DFT-r2SCAN run on PdCu2Te4 [Imma, no. 74] finished: dNN(Cu–Te) = 2.53 Å, dNN(Pd–Te) = 2.70 Å
r²SCAN shifted to the HSE06 gap run on Er2O2Se [P-3m1] finished: refractive index for 589 nm light polarised normal to the c axis = 2.30, nc(589 nm) = 2.33